Calculated properties

Compound; Space group; System; Method; Remark; Result
bilayer of SnSSe (S-Sn-Se from the bottom) on ZrS2 in AbC CaB stacking; -; stacking order: bottom → top, anions: uppercase, in-plane lattices: strained to match; HSE06-D3(BJ) on r2SCAN+rVV10 geometries; not checked against measurements; electrostatic potential step (vacuum above minus below) 391.7 mV
a-In–Ga–Zn–O with cation ratio In:Ga:Zn = 2:1:1; -; "O atom (bonded to 3 In; 3.60 Å from the defect) at an O vacancy holding two H (charge 0; as two H on metals; the missing O was bonded to 3 In; nearest metals In at 1.9 Å, In at 2.1 Å, In at 2.3 Å, In at 3.1 Å and Ga at 3.4 Å)"; LAK on r2SCAN geometries; "such values missed their lab check; a learned potential made the glass"; quadrupole coupling C_Q of ¹⁷O 3.77 MHz
HBr-covered tetragonal SrTiO3(001), TiO2-terminated, at 5.0 HBr per nm², starting from the bare surface; -; removal of one surface atom as H2O(g), lateral cell area of 1.21 nm²; RPBE//r2SCAN+rVV10; "not checked against measurements; a rebuilt layer, which a real surface needn't reach; an upper bound"; removal energy (at the easiest site found, with any ligands taken from the surface) 0.63 eV
Bi_2 adsorbed on 4H-SiC(0001) precovered with 1 ML of H (one atop each topmost Si); -; putative global minimum, unreacted with the surface; HSE06+D3(BJ)//r2SCAN+rVV10; the same calculation in r2SCAN+rVV10 missed its lab check; binding energy per atom against free atoms (positive if bound) 1.41 eV
gaseous PH2Et; -; name: ethylphosphine; binary-encounter-Bethe (BEB) theory on G0W0 levels//ωB97X-D3(BJ); not checked against measurements; "electron-impact ionization rate coefficient (Maxwellian electrons, kT = 2 eV) 2.9e-16 m³/s; electron-impact ionization rate coefficient (Maxwellian electrons, kT = 3 eV) 2.3e-15 m³/s; electron-impact ionization rate coefficient (Maxwellian electrons, kT = 5 eV) 1.5e-14 m³/s; electron-impact ionization rate coefficient (Maxwellian electrons, kT = 10 eV) 7.8e-14 m³/s"
silicon adatom on the molybdenum/silicon-terminated (110) face of MoSi2 (C11b); -; unreconstructed; RPBE; "not checked against measurements; this ideal face wouldn't be stable in equilibrium; may not be converged with the cell's size"; effective formation energy (against the bulk, stoichiometric crystal at 300 °C) -0.38 eV
bare hexagonal La2O3(0001) surface; -; intact adsorbed SiMe3(NHSiMe3), at a coverage of 0.83/nm²; r2SCAN on r2SCAN+rVV10 geometries; -; shift of the vacuum level by the adsorbate (relative to the adsorbate-free surface) -0.33 eV
bare InP (110) surface; -; "reaction SbH3(g) → SbH2* + H* (dissociative adsorption; SbH2 goes to the In atom and H to the P atom) at two bonded surface atoms (bare In and bare P), periodic cell with a 1.47 nm² cross section"; r2SCAN+rVV10; -; "change in the cell's outward dipole (at the transition state, from the surface before the step) 0.14 e Å; change in the cell's outward dipole (with the products adsorbed, from the surface before the step) -0.01 e Å"
amorphous Ga-Zn oxide (Ga:Zn = 1:1); -; "O atom (of a hydroxyl; neighbours Zn at 1.88 Å (which has 4 O), Zn at 1.98 Å (4 O); H at 0.986 Å; 0.99 Å from the defect) at interstitial H (charge -1; as a hydroxyl; nearest metals Zn at 2.2 Å, Zn at 2.4 Å, Ga at 2.5 Å, Ga at 3.0 Å and Ga at 3.0 Å)"; r2SCAN meta-GGA; "such values missed their lab check; a learned potential made the glass; metals trap two of the electrons; includes a lasting rearrangement of the glass"; "quadrupole coupling C_Q of ¹⁷O 6.77 MHz; field-gradient asymmetry η 0.28"
Pd monomer on Au(111); -; -; r2SCAN+rVV10; this method missed its lab check on metal adatoms; adsorption energy from the free atom (negative if bound) -3.310 eV
GaN(10-10) terminated by one F per surface Ga atom and one H per surface N atom; -; recoil ejection of F from the surface, PKA: outermost F with 1 F–Ga bond to the surface, direction: outward normal, cell: 0.99 nm², temperature: 0 K; r2SCAN molecular dynamics; not checked against measurements; "outward kinetic energy left to the F once it has escaped (estimated after a recoil of 6.153 eV) 0.27 eV; outward kinetic energy left to the F once it has escaped (estimated after a recoil of 8.307 eV) 2.43 eV"
N(CH3)2 adsorbed on Al-terminated Al3Ti(110) precovered with 11.4 C per nm²; -; 1.4 nm² cell; rev-vdW-DF2; "the surface itself rearranges; an adsorbed state may be short-lived; may include a further rebuilding of the surface"; "shortest bond from adsorbate N to surface Al 2.00 Å; C-H bond length within the adsorbate 1.10 Å; C-N bond length within the adsorbate 1.48 Å"
the aqueous cleavage of the Ge-Ge bond of Ge(OH)2F-GeH3 (a cluster model of germanium) by HF2⁻; -; 3 further explicit waters, etchant at 1 mol/L, associative path; ωB97M-V/SMD//B3LYP-D4; this method missed its lab check; Gibbs energy of the product complex relative to the separated reactants (25 °C) -8.4 kJ/mol
reaction Ru(tmm)(CO)3(g) + Al(C2H5)3(g) → RuAl(s) + 5/2 CH3CCH(g) + 5/4 C2H4(g) + 3 CO(g) + 3 H2(g); -; tmm: trimethylenemethane; CCSD(T) with measured sublimation enthalpies and rev-vdW-DF2's formation energy of the solid; -; reaction enthalpy at 298 K 5.56 eV
monoclinic ordered Sc0.125Al0.875N; Cm, No. 8; C(N) center, ordered alloy, site 4b, coordination 3 Al + 1 Sc, mean host bond length 1.91 Å; r2SCAN with HSE06 band edges; "a further charge may be stable; a charge may not be stable; the carriers may be the host's own; this method missed its lab check"; highest stable charge 5 e
ZnSe; -; Se(i) center, charge 0, atom: Se with 1 Se at 2.33 Å and 2 Zn at 2.37 to 2.47 Å, part of the defect; HSE06 ΔSCF on r2SCAN geometries; such values missed their lab check, which had only other elements; core-level Se 3d binding-energy shift (relative to the perfect crystal) -0.20 eV